First-principles data

orthorhombic B₂MgMn₂ (No. 65) / DFT-PBEsol / density: 5.341 g/cm³ / mean distance to the nearest neighbour: 2.035 Å / lattice constant a: 2.855 Å / lattice constant b: 11.89 Å / lattice constant c: 2.854 Å / mean distance from the Mg site to its 2 nearest neighbours: 2.445 Å
orthorhombic NbO₈Ti₂Zr (No. 21), (010) biaxial strain, ε = +2.4% / MACE-MPA-0 (machine-learned potential) / volume: 13.3 Å³ per atom
K3CrF6 (Fm-3m) / AM05 / magnetic moment: 0.30 μB per atom
Al3NPAs (P3m1) / HSEsol / computed band gap: 0.00 eV